## the aqueous half-reaction [CrOF4(OH)]⁻ + 3 H⁺ + 3 e⁻ ⇌ [CrF4(H2O)2]⁻
ωB97M-V/SMD//B3LYP-D4 with no outer waters results
remark: this method missed its lab check; the method's mean absolute error on like measurements is 0.49 V
standard reduction potential vs. SHE: 2.33 V

## appearance of O⁺ from gaseous FSO<sub>3</sub>H under electron impact (co-products: HOSFO + 2 e⁻), parent molecule: fluorosulfonic acid
PBE0-D3(BJ)//ωB97X-D3(BJ) results
remark: not checked against measurements
0 K thermochemical threshold energy: 18.16 eV

## LaPdGa6 (P4/mmm), r2SCAN structure
r2SCAN + SOC results
G/A (ballistic) across (001): 0.276 ×10¹⁵ S/m²
G/A (ballistic) across (100): 0.480 ×10¹⁵ S/m²
G/A (ballistic) across (110): 0.459 ×10¹⁵ S/m²
G/A (ballistic) across (101): 0.450 ×10¹⁵ S/m²
G/A (ballistic) across (111): 0.444 ×10¹⁵ S/m²

## N on O's site in amorphous In-Ga-Zn oxide (In:Ga:Zn = 2:1:2), at an O site originally bonded to Ga at 1.82 Å, In at 2.17 Å, In at 2.27 Å, In at 2.31 Å
hybrid DFT (HSE06) results
remark: a learned potential made the glass; not checked against measurements, and a related check on crystals missed; one site in one model
transition level ε(+/−) measured from the VBM: 1.19 eV

## tungstenite (tungsten disulfide) (P6<sub>3</sub>/mmc), tungsten-site potassium
r2SCAN+rVV10 with HSE06 band edges results
remark: not converged with the cell's size; a lower state may be missing
no-phonon line energy for hole trapping by the defect in charge state -2: 0.83 eV
reorganization energy for hole capture by the q = -2 defect: 0.04 eV
full width at half maximum of the emission band at room temperature for hole capture at charge -2: 0.11 eV

## C (Fd-3m), vacancy of C next to a vacancy of C, charge 0, spin 1, about C2 symmetry, nucleus: C with 3 C at 1.50 to 1.51 Å, 2.64 Å from the atom with the most spin, mean of 2 alike
hybrid DFT (HSE06) results
remark: the ground state is unsure; may be spin-contaminated
carbon-13 contact hyperfine coupling: -53.8 MHz
dipolar part of the ¹³C hyperfine interaction, (A∥ − A<sub>iso</sub>)/2: -17.7 MHz
net spin within the atom's Voronoi cell: -0.351 electrons
s-orbital spin population in the atom's PAW sphere: -0.022 electrons
p contribution to the site's PAW-sphere spin magnetisation: -0.203 electrons

## gas-phase dissociative electron attachment e⁻ + RhMe(CO)4 → Rh(CO)4⁻ + CH3
r2SCAN-D4//ωB97X-D3(BJ) results
remark: not checked against measurements
0 K thermochemical threshold energy: -1.08 eV

## otherwise clean germanium (001)-(2×1) surface, reaction C(CH3)3* → H* + CH2C(CH3)2(g) (β-hydride elimination; the group's β H atom goes to a surface Ge atom that is two bonds from its site) at the two atoms of one dimer (Ge-C(CH3)3 and Ge-H), 2.56 nm² simulation cell
transition-state theory on RPBE//r2SCAN+rVV10 results
remark: not checked against measurements
lg(k/s⁻¹) at 300 °C: -2.0
lg(k/s⁻¹) at 400 °C: 0.3
lg(k/s⁻¹) at 500 °C: 2.0

## MeNH2 adsorbed on amorphous Al2O3 with 7.2 OH per nm², molecularly adsorbed at 0.90 per nm²
rev-vdW-DF2//r2SCAN+rVV10 results
remark: not checked against measurements; one small patch, and a learned potential made the glass; the surface is metastable, as it has a lower form
E<sub>ad</sub> (negative values indicate attraction to the surface): -1.33 eV

## C<sub>2</sub>H<sub>5</sub>* → CH<sub>3</sub>CH* + H* on Mo(110)
RPBE//rev-vdW-DF2 results
intrinsic activation energy of the surface step, from the adsorbed reactant: 0.63 eV

## gaseous OsF3⁻, anion of: osmium trifluoride
ωB97M-V//ωB97X-D3(BJ) results
multiplicity of the most stable spin state: 5

## V_O with added H near the a-HfO<sub>2</sub>/a-In<sub>2</sub>O<sub>3</sub> interface, depth in a-HfO<sub>2</sub> = 2.0 Å, relative to interface 1
HISS results
remark: one site in one model; a lower structure may be missing; the passivant doesn't stay bonded at the defect; not checked against measurements
energy required to remove the H atom to a free atom, with the Fermi level at the VBM of amorphous In<sub>2</sub>O<sub>3</sub>: 6.52 eV
dissociation energy for release of a free H atom, E<sub>F</sub> at midgap of a-In<sub>2</sub>O<sub>3</sub>: 5.04 eV
energy gain on capture of a free H atom (positive if bound), Fermi level at the a-In<sub>2</sub>O<sub>3</sub> conduction band minimum: 3.56 eV

## ferroelectric orthorhombic (Pca2_1) Hf<sub>0.75</sub>Zr<sub>0.25</sub>O<sub>2</sub> with 1.56% uncompensated oxygen vacancies (per O site), σ = 0, Hf<sub>24</sub>Zr<sub>8</sub>O<sub>63</sub> SQS (one configuration), lowest path found for P reversal of 32 f.u., no constraint on the path
DFT (r2SCAN) results
remark: not checked against measurements; a path that begins at a vacancy wasn't tried
ferroelectric switching barrier: 63.1 meV per formula unit

## hcp Ru asymmetric GB, 58°, (5 -7 2 11)/(5 -3 -2 -1)
PBEsol + Landauer transport results
remark: the same calculation in r2SCAN missed its lab check
specific resistance: 0.829 fΩ m²
R̄ (incident from (5 -7 2 11) grain): 59.8 %
R̄ (incident from (5 -3 -2 -1) grain): 54.1 %
conductance per area from the Landauer formula: 0.6871 ×10¹⁵ S/m²

## a-SiO<sub>2</sub> with 4.1 surface OH sites per nm², band of the antisymmetric deformation of CH3 bonded to Si (4 modes per cell) at the reacting site before the step O-H* + O-SiMe2(NMe2)* → (O)2SiMe2* + HNMe2 (earlier: SiMe2(NMe2)2 binds at O-H and loses NMe2 as HNMe2), slab model with a cell area of 1.5 nm²
rev-vdW-DF2 results
remark: such values missed their lab check in r2SCAN+rVV10; one small patch, and a learned potential made the glass
intensity-weighted ⟨ν̃_harm⟩: 1404 1/cm

## gaseous Mo(OiPr)4
ωB97M-V//PBE0-D3(BJ) results
remark: a ground state's spin is unsure
E<sub>S</sub> − E<sub>T</sub>: 7.9 kJ mol⁻¹